Calculated properties

At the HSE06 ΔSCF on r2SCAN+rVV10 geometries level, a C atom (bonded to 3 H and Ga; one of 3 alike) of intact adsorbed GaMe3 on α-quartz SiO2(10-10) with 7.6 vicinal silanols per nm² (coverage 0.76 per nm²) (remark: its lab check passed, but had no case like this) shows a C 1s binding energy (referenced to the vacuum level of the adsorbate-free surface, calibrated to one measured line) of 288.98 eV. According to HSE06 ΔSCF on r2SCAN geometries, Y on Hf's site next to interstitial H in HfZrO4 (Pc) (polar orthorhombic phase, Hf and Zr in alternate (001) planes, charge -2, atom: Hf with 7 O at 2.08 to 2.37 Å and 1 H at 2.09 Å, 2.1 Å from the defect) (remark: such values missed their lab check, which had only other elements; the frozen core may make Hf's shifts 10 to 20% too large) has a change in hafnium 4f binding energy from its perfect-crystal value of -0.33 eV. At the PBEsol on HSE06 geometries level, an N vacancy (charge -1; 2.2 Å into the amorphous Si3N4 from the interface; nearest its centre are Si at 1.1 Å, Si at 1.6 Å and Si at 2.1 Å) in a stack of Si3N4 on (111)-oriented Si (remark: atoms' shifts narrowly missed their lab check; one small model of the interface) shows an initial-state contribution to the defect-induced N 1s binding-energy shift of an atom 3.4 Å from the defect's center of -1.14 eV, an initial-state contribution to the defect-induced Si 2p binding-energy shift of an atom 3.5 Å from the defect's center of -0.37 eV and an initial-state contribution to the defect-induced N 1s binding-energy shift of an atom 3.5 Å from the defect's center of -0.34 eV. At the PBEsol on HSE06 geometries level, the Nb–Sr complex (NbHf–SrHf) in monoclinic HfO2 (charge -2, spin 1/2, about C1 symmetry, nucleus: Hf with 7 O at 2.07 to 2.26 Å, 3.43 Å from the atom with the most spin) (remark: hardly checked against measurements for such a metal; the isotropic part lacks core polarization) shows a ¹⁷⁷Hf isotropic hyperfine parameter a_iso of 7.94 MHz and an axial part (A∥ − A_iso)/2 of the ¹⁷⁷Hf hyperfine tensor of 0.35 MHz. At the PBEsol level, the open step along [11-2] on the Ti-ended (111) surface of TiN (Fm-3m) (unreconstructed, one layer high, from the vicinal (153) surface with terraces 4.5 Å wide, lowest-energy edge termination in PBEsol at midway chemical potentials, whose least coordinated atom is Ti with 3 neighbours, with 1 more N atom per period than the crystal and its terraces would have, for the N atom with 4 neighbours within 2.53 Å) shows a z − z_bulk (z along the outward normal of the vicinal surface) of -0.02 Å and a mean bond-length relaxation (d − d_bulk)/d_bulk of -3.5 %. According to rev-vdW-DF2 on r2SCAN+rVV10 geometries, the reaction La-O + HBr → La-Br + H-O of one molecule with one La-O bond in vitreous LaAlO3 (at one 2.36 Å bond picked as typical, with the attacked La bonded to 8 O, and the leaving O to 4 La at angles of 106°, 106° and 112° to the bond) (remark: the same calculation in r2SCAN+rVV10 missed its lab check on reaction energies; a learned potential made the glass; other bonds change too; the search is unsure in glasses with a metal; the molecule falls apart with no barrier; the attacked bond doesn't fully break; includes a lasting rearrangement of the glass) has an E(product) − E(empty glass) − E(free molecule) of 1.15 eV. At the optB88-vdW//rev-vdW-DF2 level, the reaction TiCpCl3* + SiCl3* → TiCpCl2* + SiCl4* on Si/Ti-terminated C54-TiSi2(131) (axes a < b < c) (remark: the same calculation in rev-vdW-DF2 missed its lab check; only an estimate, as no saddle converged; the top lies below the separated reactants or products) shows an energy barrier measured from the isolated adsorbed reactants of 0.78 eV. At the harmonic transition-state theory on RPBE//rev-vdW-DF2 level, the conversion of adsorbed cyclo[CH(SiI)CHCHCHCH] into adsorbed Cp (cyclopentadienyl) and adsorbed SiI on Si-terminated ZrSi2(021) (axes c < a < b) shows a decadic logarithm of the forward rate coefficient in s⁻¹ at 200 °C of 11.5, a decadic logarithm of the forward rate coefficient in s⁻¹ at 300 °C of 12.0, a decadic logarithm of the forward rate coefficient in s⁻¹ at 400 °C of 12.3 and a common logarithm of the rate constant of the back reaction in s⁻¹ per site, at 300 °C and unit coverages of 4.7. According to RPBE at r2SCAN's lattice, Al on Si's site next to interstitial C in 4H-SiC (P63mc) (4H polytype, charge +3, Cs symmetry) (remark: further local modes may be missing) has an average C–C bond length over 2 bonds to the defect C of 1.348 Å and a ⟨d(Al–C)⟩ over 2 C neighbors of the defect Al of 1.870 Å. According to r2SCAN+rVV10, Ir(111)-O(2×2) at θ_O = 1/4 ML in fcc sites, after 3.9 nm⁻² of F adsorb (1.02 nm² cell) has a Q_Bader (mean, before modification) of surface Ir that ends up bonded to 1 added F of -0.06 e, a post-modification mean Bader charge of surface Ir bound to 1 added F of 0.35 e, an initial mean bond distance to back-bonded Ir neighbors, intact bonds, for surface Ir that takes up 1 added F of 2.702 Å and a post-modification average Ir–Ir back-bond distance (unbroken bonds) at surface Ir sites with 1 added F of 2.708 Å. At the ωB97M-V/C-PCM//B3LYP-D4 level, the breaking of the Ge-Si bond in a cluster model of SiGe, GeH(SiH3)(OH)-SiH3, by HF with H3O⁺ participation in the aqueous phase (3 further explicit waters, etchant at 1 mol/L, its parts already together, direct path with no adduct) (remark: this method missed its lab check; the change with temperature is unreliable; ωB97M-V's barriers for Ge and SiGe are far above those from measured etch rates) shows a log10 k (Eyring, per bond, k in s⁻¹, 80 °C, 1 M preassociated etchant) of -13.5. At the r²SCAN level, the S–vacancy complex (SC–VC) in diamond (C) (in the lowest form on its migration path) (remark: this method missed its lab check) shows a lowest eigenvalue of the elastic dipole tensor in charge state 0 (positive for lattice expansion) of -28.1 eV, a middle principal value of the elastic dipole tensor P_ij at q = 0 (positive = expands the crystal) of 19.9 eV and an elastic dipole tensor, max. principal value (q = 0, > 0 for expansion) of 19.9 eV. At the r2SCAN with semicore states level, an In atom (bonded to 5 O at 2.09 to 2.24 Å) in amorphous In-Zn oxide (In:Zn = 2:1) (defect-free, quenched sample 6) (remark: such values missed their lab check, which had only other elements; a learned potential made the glass) shows an indium-115 quadrupolar coupling C_Q of 182 MHz. At the r2SCAN with half a core hole level, an O atom (neighbours Ga at 1.90 Å (which has 4 O), In at 2.11 Å (5 O), In at 2.21 Å (6 O), Zn at 2.25 Å (5 O); 3.72 Å from the defect) at an O vacancy (charge 0; the missing O was bonded to 2 In, 1 Ga and 1 Zn; nearest metals Ga at 2.2 Å, Zn at 2.2 Å, In at 2.3 Å, In at 2.6 Å and In at 3.0 Å) in amorphous In-Ga-Zn-O (In:Ga:Zn = 2:1:1) (1 eV broadening, energy scale calibrated to ZnO's measured peak) (remark: not checked against measurements; a learned potential made the glass; includes a lasting rearrangement of the glass) shows an oxygen K-edge photoabsorption cross section at peak 1 of 3 of 1.13 Mb, a peak absorption cross section at the oxygen K edge (2nd peak out of 3) of 1.20 Mb and an O K-edge absorption cross section at the 3rd of 3 peaks of 0.59 Mb. At the HSE06 level, the Co interstitial (Co_i) in 2H-MoTe2 (remark: a lower state may be missing; less sure for a partly filled d or f shell; this method missed its lab check) shows a trap level E_t − E_v (+/0) of 0.35 eV, a trap depth E_c − E_t (+/0) of 0.86 eV, a trap level E_t − E_v (0/-) of 1.07 eV and a trap depth E_c − E_t (0/-) of 0.14 eV. At the HSE06 level, V_O + 2 H near the a-HfO2/a-InGa3Zn2O8 interface (0.7 Å into the amorphous InGa3Zn2O8 from interface 1) (remark: one site in one model; the passivant doesn't stay bonded at the defect) shows a spin-only total magnetic moment of the supercell, charge state +2 of 0.00 μB. According to RPBE//r2SCAN+rVV10, the etch step (*N)SiF3 + Cl(g) → *N• + SiClF3(g) (Cl• breaking the last Si-N back bond, from the Si side; once the site has reacted with 2 HF) on amorphous Si3N4 with 4.3 F and 4.3 NH per nm² (at a site where one Si atom starts bonded to F at 1.57, F at 1.58, F at 1.58, N at 1.67 Å, 1.16 nm² cell) (remark: r2SCAN+rVV10 missed its lab check on barriers; a higher saddle may lie on the way; its edge-sharing tetrahedra may be unusually reactive; one patch of a glass that a learned potential made; one site of one small amorphous model; semilocal DFT tends to lower or remove radicals' barriers; the surface is metastable, as it has a lower form) has an E_a from the adsorbed state of 0.70 eV and an overall activation energy with desorption included, taken as the largest climb from any state to a later one of 0.70 eV. At the DLPNO-CCSD(T)/CBS//B3LYP-D4 plus ωB97M-V/SMD solvation level, the aqueous cleavage of the Si-O bond of Si(OH)F2-OH by F⁻ with NH4⁺ (3 further explicit waters, etchant at 1 mol/L, its parts already together, associative path) (remark: this method missed its lab check) shows an overall free-energy barrier ΔG‡ (25 °C, largest climb from the reactants or any earlier minimum) of 58.2 kJ mol⁻¹ and a log10 k (Eyring, per bond, k in s⁻¹, 25 °C, 1 M preassociated etchant) of 2.6. At the r2SCAN molecular dynamics level, the recoil ejection of MoCl from the surface of initially bare Mo(100), then modified (added Cl: 2.5 per nm²) (kick along the outward normal to the group MoCl as a whole with ligands that it shared with its neighbours, which has 9 Mo-Mo and 1 Cl-Mo bonds to the surface and whose Mo lies 2.12 Å below the highest atom, 0.79 nm² cell at 0 K, one trajectory after a recoil of 8.093 eV) shows a F_restoring on MoCl at t = 177.6 fs of 0.77 eV/Å and a F_restoring on MoCl at t = 226.72 fs of 0.44 eV/Å. According to HSE06 on r2SCAN geometries, a Ga atom (bonded to 6 O; to 4 O without the defect; 2.60 Å from the defect) at interstitial H (charge -1; as a hydroxyl; nearest metals Zn at 2.3 Å, Zn at 2.4 Å, In at 2.6 Å, Ga at 2.6 Å and Ga at 2.7 Å) in amorphous In-Ga-Zn-O (In:Ga:Zn = 2:3:1) (remark: such values missed their lab check; a learned potential made the glass; metals trap two of the electrons, and in HSE06 such forms are almost never as stable as charge +1; includes a lasting rearrangement of the glass) has a ⁷¹Ga C_Q of -9.3 MHz. According to r2SCAN+rVV10, a short-circuited NiAl(001)/Ga0.67Sc0.33N(0001)/NiAl(001) capacitor with a wurtzite film and Ni-terminated electrodes (8 cation planes thick, ordered alloy with zigzag chains of the rarer cation, CsCl-type NiAl strained to fit the film, abrupt single-domain model, planes counted from the interface that the polarization points away from) (remark: not checked against measurements) has a local cation–anion polar displacement normal to the interface at cation plane 7 of 0.57 Å and a local cation–anion polar displacement normal to the interface at cation plane 8 of 0.61 Å. At the DD-r2SCAN level, the P–vacancy complex (PSi–VO) in zircon-type ZrSiO4 (in its lowest form at each charge) (remark: not checked against measurements) shows a lowest of the three principal elastic dipole components, charge +1, Fermi level pinned to the VBM (positive = lattice dilation) of -10.4 eV, a P_2 (principal elastic dipole components ordered P_1 ≤ P_2 ≤ P_3, positive = expansive), q = +1, E_F = E_VBM of -5.5 eV and a largest principal value of the elastic dipole tensor in charge state +1 with the Fermi level at the VBM (positive for lattice expansion) of -3.4 eV. At the HSE06 on r2SCAN geometries level, 4H-SiC (P63mc) with O on 6.25% of the Si sites (3.0×10²¹ cm⁻³) (periodic array of neutral dopants, site beside 4 C (quasi-cubic), at the undoped r2SCAN lattice, site symmetry m, no spin-orbit coupling) (remark: not checked against measurements; the structure may be peculiar to so small a cell; another form is close in energy, and other methods may prefer it; the valence band edge is ill-defined) shows a doping shift ΔE_v of the lowest-energy component of the split VB edge of -0.402 eV, a spectral weight w of the lowest-lying state split from the VB edge of 15 %, a change in energy with doping of the next-to-lowest level arising from valence band edge splitting of -0.024 eV, a VBM spectral weight (second split component from the bottom) of 31 %, a doping-induced shift of the third-lowest split valence band edge level of 0.368 eV and a spectral weight of the third-lowest level into which the valence band edge splits of 30 %. According to r²SCAN, an O atom (bonded to 2 In and 1 Ga; 3.44 Å from the defect) at an O vacancy (charge 0; the missing O was bonded to 1 In and 2 Ga; nearest metals Ga at 1.5 Å, In at 1.9 Å, Ga at 2.4 Å, In at 3.2 Å and Ga at 3.6 Å) in In-Ga-O in the amorphous phase (In:Ga at. ratio 1:2) (remark: not checked against measurements; a learned potential made the glass; with the core hole its sign may differ) has an initial-state chemical shift of the O 1s binding energy from its mean in the defect-free film of -0.19 eV and an initial-state oxygen 1s core-electron binding energy minus that of the same atom without the defect of -0.09 eV.